Q: What does r2SCAN+rVV10 give for a free-standing Hf0.5Zr0.5O2 slab (parent phase: polar orthorhombic Pca21, orientation: (011), cation layers: 8) (P ∥ c, alt. Hf/Zr planes, O swapped for NH on both sides, 3 per side per 37 Å²) (remark: not checked against measurements; includes the effect of the field from its faces' net charge; it may have no barrier to the lower form; only metastable)?
A: The energy relative to the most stable structure found for this film is 3 meV per cation.